Computed values

r²SCAN gives Sr6Pt2N (#14) a nearest neighbours (Sr–N) of 2.55 Å and a nearest neighbours (Sr–Pt) of 3.04 Å.
r2SCAN+rVV10 predicts that ZnMo6Te6 (#5) has an electrons per atom (filled shells, Zn 3d) of 10, a band centre from the Fermi level (filled shells, Zn 3d) of -8.25 eV, an electrons per atom (filled shells, Mo 4d) of 5.2, a band centre from the Fermi level (filled shells, Mo 4d) of -3.08 eV, an electrons per atom (filled shells, Te 5s) of 1.8 and a band centre from the Fermi level (filled shells, Te 5s) of -11.96 eV.
r2SCAN+U predicts that Na2MgMnF6 (P21/c) has a nearest neighbours (Mg–F) of 1.98 Å, a nearest neighbours (Mn–F) of 2.10 Å and a nearest neighbours (Na–F) of 2.27 Å.
r²SCAN predicts that Sc3AgGa5 (#189) has a volume of 17.8 Å³/atom.
r2SCAN with spin–orbit coupling gives PbSnO4 (#65) a r2SCAN gap with the coupling of 0.27 eV.
r2SCAN+rVV10 gives C14H11CsO4 (#15) a field gradient Vzz (Cs) of 5.84 ×10²¹ V/m², a field gradient's asymmetry (Cs) of 0.75, a quadrupole coupling size (Cs) of 0.484 MHz and a highest NQR line (Cs) of 0.098 MHz.
r2SCAN+rVV10 predicts that Rb4Dy3NpS8 (#166) has a site moments without 4f moments (Np) of 3.62 μB.
r²SCAN predicts that V2Pd2C (R-3m) has a magnetisation of 0.066 T and a spin polarisation at Fermi level of 12 %.
r²SCAN predicts that the Mössbauer signal from 99Ru nuclei in SrLaMgRuO6 (#7) has an isomer shift against Ru metal (Ru) of 0.08 mm/s, a quadrupole coupling (Ru) of -0.04 mm/s, a field gradient Vzz (Ru) of -0.51 ×10²¹ V/m² and a field gradient's asymmetry (Ru) of 0.56.
HSE06 gives C10H16ClNO (P21) a computed band gap of 5.17 eV.
r2SCAN+rVV10 predicts that Cu2CrS4 (#121) has a gap slope with pressure of 15.5 meV/GPa, a computed gap slope with log volume of -0.43 eV, a computed least direct gap slope with log volume of -0.15 eV and a hydrostatic bulk modulus of 28.0 GPa.
r²SCAN predicts that Sc5Ga4 (#12) has an interband ε2 (3 eV) of 9.9 and an interband ε2 (5 eV) of 11.